Calculated properties

Within rev-vdW-DF2, an ordered monolayer of the phosphonic acid C6H7O3P (R-PO(OH)2 → RPO3* + H2, R = phenyl) on (0001) face of bare ruthenium (4.54 molecules/nm², 2 per cell) (remark: this kind of calculation missed its lab check; such changes were mostly too negative) is found to have a work function shift relative to the uncoated surface of -1.37 eV.
the reaction Al(CH3CH(CH2)CH3)2* + CoCl2* → Al(CH3CH(CH2)CH3)2Cl* + CoCl* on Al/Co-terminated CoAl(110) was studied in rev-vdW-DF2 (remark: this method puts whole depositions too far uphill; the program warned about an electronic state), where its energy change of the surface reaction, each species adsorbed on its own equals -0.23 eV.
Within harmonic transition-state theory on rev-vdW-DF2, the reaction Mo((CH3)3CN)2(N(CH3)2)2* → Mo((CH3)3CN)2(CH3NCH2)(N(CH3)2)* + H* on Mo(110) precovered with 9.1 NH per nm² (1.75 nm² cell) (remark: this method missed its lab check on clean surfaces' barriers; the layer rearranges into a higher form than its reference, and a lower one may exist; may be too fast, as any rise to the separated fragments isn't counted) is found to have a log10 of the reactive sticking coefficient at 300 °C, neglecting site blocking by the layer of -11.0.
An O atom (neighbours Zn at 1.96 Å (which has 4 O), Zn at 2.06 Å (4 O), In at 2.10 Å (6 O), In at 2.21 Å (7 O); H at 2.28 Å; 2.28 Å from the defect) at interstitial H (charge 0; as H on metal; nearest metals Zn at 1.7 Å, Zn at 2.0 Å, In at 2.9 Å, In at 3.0 Å and In at 3.2 Å) in amorphous multicomponent oxide with In, Ga and Zn cations in a mole ratio of 3:1:1 was studied in r2SCAN (remark: a learned potential made the glass; the structure isn't a minimum in HSE06; this form is never the stable one in HSE06), where its ¹⁷O Fermi contact term equals -29.4 MHz, its ¹⁷O hyperfine principal value (smallest in magnitude) equals -15.2 MHz, its principal ¹⁷O hyperfine coupling constant of intermediate magnitude equals -15.4 MHz and its largest-magnitude principal value of the ¹⁷O hyperfine tensor equals -57.7 MHz.
C on N's site in wurtzite AlN in P63mc (charge 0, spin 1/2, about Cs symmetry, nucleus: Al with 3 N at 1.89 Å and 1 C at 1.93 Å, 1.93 Å from the atom with the most spin) was studied in HSE06, where its ²⁷Al quadrupolar coupling constant equals -5.05 MHz, its asymmetry parameter of the electric-field-gradient (EFG) tensor equals 0.25, its net unpaired spin inside the atomic Voronoi polyhedron equals 0.004 electrons, its s-projected spin magnetization within the atom's PAW sphere equals -0.003 electrons, its atomic p spin population ρ_p (PAW sphere) equals -0.004 electrons and its integrated d spin density inside the atomic PAW sphere equals 0.004 electrons.
Within LAK on r2SCAN geometries, an In atom (neighbours O at 2.08, 2.13, 2.21, 2.21 and 2.27 Å; nearest metal Zn at 3.30 Å; 5.21 Å from the defect) at an O vacancy holding two H (charge +1; as H2; the missing O was bonded to 2 In, 1 Ga and 1 Zn; nearest metals Ga at 2.0 Å, Zn at 2.6 Å, In at 2.8 Å, In at 3.1 Å and In at 3.6 Å) in amorphous In-Ga-Zn oxide (In:Ga:Zn = 3:2:1) (remark: a learned potential made the glass; it may ionize in a larger cell; this form is never the stable one in HSE06) is found to have a s-projected atomic spin population (PAW sphere) of 0.014 electrons, a p-electron spin moment of the atom within its PAW sphere of 0.006 electrons and an on-site d spin population (PAW sphere) of 0.001 electrons.
the aqueous conversion of [Mn(NH3)(OH)(H2O)4]⁺ (octahedral, sextet) to [Mn(NH3)(OH)(H2O)3]⁺ (trigonal bipyramidal, sextet) (atom balance closed with H2O(liq)) was studied in r2SCAN-D4/SMD//B3LYP-D4 with no outer waters (remark: not checked against measurements), where its standard Gibbs energy difference (products − reactants) at 25 °C equals 2.2 kJ mol⁻¹.
A Hf atom (in Cl2Hf; bonded to 2 Cl, and to 2 O of the surface) of the adsorbed product of the step O-H* + O-HfCl3* → (O)2HfCl2* + HCl (earlier: HfCl4 binds at O-H and loses Cl as HCl) on hydroxylated (-111) surface of monoclinic HfO2 with 2.3 terminal and 2.3 bridging OH groups per nm² (at a coverage of 0.76/nm²) was studied in PBEsol ΔSCF on r2SCAN+rVV10 geometries (remark: its lab check passed, but had no case like this; the product may have lower forms; less sure for a transition metal in a compound), where its Hf 4f7/2 core-level shift with respect to the substrate line equals 0.40 eV.
An O atom (bonded to 2 In and 1 Ga; to 1 In, 1 Ga and 1 Zn without the defect; 2.96 Å from the defect) at interstitial H (charge -1; as H on metal; nearest metals Ga at 1.5 Å and In at 3.3 Å) in amorphous InGaZnO4 with a low mass density of 4.75 g cm⁻³ was studied in HSE06 on r2SCAN geometries (remark: such values missed their lab check; a learned potential made the glass; usually not the lowest form at this charge), where its oxygen-17 quadrupolar coupling C_Q equals 3.89 MHz.
Substitutional Ge on the S site in 3R-molybdenum disulfide in R3m (3a site, CN = 3 (Mo), d_avg = 2.40 Å) was studied in DD-RSH-CAM, where its zero-phonon line for hole capture in charge state -2 equals 0.84 eV, its lattice reorganization energy λ (h⁺ capture, initial q = -2) equals 0.12 eV, its mean phonon energy of the q → q + 1 hole-capture transition with q = -2 equals 22 meV, its Huang–Rhys factor S (lower bound, hole capture, q = -2) equals 5.2, its classical activation energy for non-radiative capture of a hole by the defect with charge -2 equals 1.13 eV and its E_em (radiative h⁺ capture, initial charge -2) equals 0.72 eV.
Li at an interstitial site in low quartz (silica) (charge +1, atom: O with 2 Si at 1.65 Å and 1 Li at 1.98 Å, 2.0 Å from the defect) was studied in HSE06 ΔSCF on r2SCAN geometries (remark: such values missed their lab check), where its O 1s BE shift vs. pristine crystal equals 1.50 eV.
the gas-phase ligand exchange RhCl(CO)2 + AlH(CH3)2 → RhH(CO)2 + Al(CH3)2Cl was studied in r2SCAN-D4//ωB97X-D3(BJ) (remark: not checked against measurements), where its molar reaction enthalpy Δ_rH at T = 298 K equals -80.2 kJ mol⁻¹.
Within HSE06 ΔSCF on r2SCAN geometries, an O atom (of a hydroxyl; neighbours Zn at 2.00 Å (which has 4 O), In at 2.17 Å (6 O), In at 2.24 Å (6 O); H at 1.020 Å; 1.02 Å from the defect) at interstitial H (charge +1; as a hydroxyl; nearest metals Zn at 2.3 Å, Zn at 2.4 Å, In at 2.4 Å, Zn at 2.4 Å and In at 2.8 Å) in amorphous In-Zn oxide (In:Zn = 1:2) (remark: a learned potential made the glass; without the cell's charged background, about 0.2 eV higher per unit of positive charge) is found to have a core-electron binding energy shift ΔCEBE of O 1s from the O mean in the defect-free film of 1.22 eV.
Within r2SCAN+rVV10 on rev-vdW-DF2 geometries, an ordered monolayer of the amine C8H19N (R-NH2 → RNH2*, R = octyl) on (100) face of bare copper (4.51 molecules/nm², 2 per cell) (remark: not checked against measurements) is found to have a substrate work function before coating of 4.65 eV.
Within PBEsol, Cu diffusion along the Σ9 (221)[1-10] symmetric tilt grain boundary in fcc Au (remark: the same calculation in r2SCAN missed its lab check; may depend on the cell's width) is found to have a barrier to copper migration by an interstitial or interstitialcy mechanism along [11-4] of 1.13 eV.
the (121) twin boundary in MnP-type NiSi was studied in PBEsol + Landauer transport (remark: the same calculation in r2SCAN missed its lab check on pure metals' clean boundaries), where its Sharvin-corrected specific resistance equals 1.62 fΩ m², its electron reflection coefficient R (mean) equals 49.4 % and its ballistic Landauer conductance per unit area equals 0.3048 ×10¹⁵ S/m².
the reaction CH2CHCH2* → CH2CHCH* + H* on Ni(111) was studied in RPBE//rev-vdW-DF2 (remark: not checked against measurements), where its energy change of the surface reaction, each species adsorbed on its own equals 0.07 eV.
Within r2SCAN + spin-orbit coupling, the rhodium silicide Rh5Si3 in Pbam (r²SCAN geometry, c < a < b setting) is found to have a product of bulk resistivity and electron mean free path for current along a, with constant mean free path of 17.4 ×10⁻¹⁶ Ω m², a resistivity–mean free path product for transport along b, constant-λ approximation of 31.5 ×10⁻¹⁶ Ω m², a ρ₀λ product along c (constant mean free path approximation) of 17.0 ×10⁻¹⁶ Ω m² and a product of bulk resistivity and electron mean free path ρ_0λ (constant λ, conductivity averaged over directions) of 20.3 ×10⁻¹⁶ Ω m².
intermetallic CaNi2Zn3 in P6/mmm (geometry optimized at the r²SCAN level) was studied in HSE06 + Boltzmann transport with a constant mean free path (remark: not checked against measurements), where its three-axis average of the transverse orbital MR at a field-mean free path product of 100 T nm equals 8.0 %, its three-axis average of the transverse orbital MR at a field-mean free path product of 1000 T nm equals 100 %, its longitudinal orbital MR (three-axis average, field × mean free path = 100 T nm) equals 3.6 % and its longitudinal orbital MR (three-axis average, field × mean free path = 1000 T nm) equals 41 %.
Within r2SCAN, a Ga atom (bonded to 5 O; 3.66 Å from the defect) at interstitial H (charge -1; as a hydroxyl; nearest metals Ga at 2.4 Å, Ga at 2.6 Å, Ga at 2.6 Å, Ga at 2.8 Å and Zn at 2.8 Å) in gallium zinc oxide (amorphous, 5 Ga per 1 Zn) (remark: such values missed their lab check; a learned potential made the glass; it may ionize in a larger cell; metals trap two of the electrons, and in HSE06 such forms are almost never as stable as charge +1; includes a lasting rearrangement of the glass) is found to have a ⁷¹Ga QCC (C_Q) of 18.3 MHz and an EFG tensor asymmetry of 0.35.
A Cl atom (bonded to Al) of intact adsorbed AlCl3 on uncovered (111) face of CoSi2 with a terminal silicon–cobalt–silicon trilayer (at a coverage of 0.91/nm²) was studied in PBEsol ΔSCF on r2SCAN+rVV10 geometries (remark: not checked against measurements), where its Cl 2p3/2 core-electron binding energy shift (ΔCEBE) relative to Cl bound to Al in an isolated AlCl3 molecule once the adsorbate-free substrate's work function is added equals -2.64 eV.
A Zr atom (in C7H12NOZr; bonded to O, N and 5 C, and to 2 O of the surface) of the adsorbed product of the step O-Zr(C5H5)(NMe2)2* + H2O → O-Zr(C5H5)(NMe2)(OH)* + HNMe2 (earlier: ZrCp(NMe2)3 binds at O-H and loses NMe2 as HNMe2) on OH-terminated m-ZrO2(-111) (4.5 bridging OH nm⁻²) (at a coverage of 0.75/nm²) was studied in r2SCAN ΔSCF on r2SCAN+rVV10 geometries (remark: its lab check passed, but had no case like this; its calibration, in a metal, may not carry over; the product may have lower forms; less sure for a transition metal in a compound), where its Zr 3d5/2 core-electron binding energy (CEBE) from the adsorbate-free substrate's vacuum level on a scale anchored to one measured line equals 185.87 eV.
Within r2SCAN, an O atom (bonded to 2 In, 1 Ga and 1 Zn at 1.90 to 2.27 Å) in amorphous multicomponent oxide with In, Ga and Zn cations in a mole ratio of 4:1:1 (melt-quench model no. 1, without defects) (remark: such values missed their lab check; a learned potential made the glass; the sign means little, as η is near 1) is found to have an oxygen-17 quadrupolar coupling C_Q of -2.56 MHz and an EFG tensor asymmetry of 0.94.
An O atom (bonded to 2 H, and to Ta of the surface) of intact adsorbed H2O on distorted cubic TaN(100) without adsorbates (at a coverage of 0.65/nm²) was studied in RPBE ΔSCF on r2SCAN+rVV10 geometries (remark: not checked against measurements; the thin slab distorts; the surface is metastable, as it has a lower form; the slab is probably too thin, so it may be 0.4 eV off; at best metastable, as a reacted form is lower), where its ΔBE(O 1s) vs. O bonded to 2 H in gas-phase H2O, after adding the work function Φ of the adsorbate-free surface equals -2.28 eV.
Within ωB97M-V//ωB97X-D3(BJ), the gas-phase dissociative ionization e⁻ + HfCl4(py) → HfCl4 + pyridine⁺ + 2 e⁻ (py: pyridine) (remark: not checked against measurements) is found to have a 0 K thermochemical threshold energy of 10.14 eV.
Within HSE06, Hf0.5Zr0.5O2 on Si(001) with a SiO2 interlayer (interface 1, the upper (001) face of Si against SiO2) (remark: one small model of the interface; this method missed its lab check) is found to have a valence band offset of silicon with amorphous SiO2, as VBM of silicon minus VBM of the amorphous SiO2 of 3.97 eV and a ΔE_C = E_C(a-SiO2) − E_C(Si) of 2.38 eV.
the reaction iPr-amd* → CH3CH(CH3)NC(CH3)NC(CH3)CH3* + H* on Al/Ni-terminated NiAl(110) (iPr-amd: N,N'-diisopropylacetamidinate) was studied in rev-vdW-DF2 (remark: this method missed its lab check), where its activation energy (E_a) relative to the adsorbed reactant state equals 1.20 eV.
Within PBE0-D3(BJ) on r2SCAN+rVV10 geometries, the reaction Si-O + HF → Si-F + H-O of one molecule with one Si-O bond in PSG with a cation fraction P/(P + Si) of 1/9 (model Si32P4O74) (single typical site: bond length 1.61 Å, Si under attack with 4 O neighbors, departing O with 2 Si neighbors and a bond angle of 162°) (remark: not checked against measurements; the glass is a bond-switching model) is found to have an encounter complex energy relative to the infinitely separated molecule and glass of -0.63 eV.
The reaction [C6H5S]* + MoCl5 → Cl* + [C6H5S]MoCl4 at a full inhibitor layer of benzenethiol (bound by PhSH + OH* → C6H5S* + H2O; 2.7 per nm²) on amorphous Al2O3 surface bearing 7.2 OH groups per nm² (simulation cell cross-section 1.11 nm²) was studied in HSE06-D3(BJ)//r2SCAN+rVV10 (remark: not checked against measurements; in the adsorbed product the ligand only bridges to the surface; one patch of a glass that a learned potential made; the slab has a lower form), where its E(adsorbed products) − E(separated reactants) equals -1.79 eV.
Within r2SCAN+rVV10, the etch step (*Si)(*SiH)2SiF + HF(g) + NH3(g) → (*Si)(*SiH)SiF2 + *SiH2 + NH3(g) (HF breaking the Si-Si chain bond, with NH3 as the proton's relay) on H-terminated Si(110) (one H per surface Si atom) (supercell cross-section 1.25 nm²) (remark: not checked against measurements) is found to have a coadsorption energy E_coads of both reactant molecules (negative = bound) of -0.99 eV, a reaction energy from separated reactants to separated products of -0.42 eV, an E(adsorbed products) − E(separated reactants) of -0.78 eV and a desorption energy of the gas-phase product of 0.36 eV.
A Ga atom (with a share of the trapped electrons; neighbours O at 1.87, 1.87 and 1.97 Å; nearest metal Zn at 2.55 Å; 1.53 Å from the defect) at an O vacancy (charge 0; the missing O was bonded to 1 In, 1 Ga and 1 Zn; nearest metals Ga at 1.5 Å, Zn at 1.6 Å, In at 2.2 Å, Zn at 3.3 Å and Zn at 3.4 Å) in amorphous multicomponent oxide with In, Ga and Zn cations in a mole ratio of 2:1:2 was studied in r2SCAN (remark: a learned potential made the glass), where its n_s(defect) − n_s(no defect) within the same atom's sphere equals 0.08.
A W atom (bonded to 6 C, and to 2 Al of the surface) of intact adsorbed W(CO)6 on clean RuAl(110) (at a coverage of 1.00/nm²) was studied in RPBE ΔSCF on r2SCAN+rVV10 geometries (remark: its lab check passed, but had no case like this; its calibration, in a metal, may not carry over; at best metastable, as a reacted form is lower; less sure for a transition metal in a compound), where its E_B(W 4f7/2) (E_F = 0, calibrated to one experimental line) equals 31.19 eV.